First-principles data

elemental antimony, (0001) slab, thickness ≈ 15 Å by PBEsol => unit cell dimension a 4.314 Å, average nearest-neighbor distance ⟨dNN⟩ 2.914 Å, vertical distance between the top and bottom atoms 12.63 Å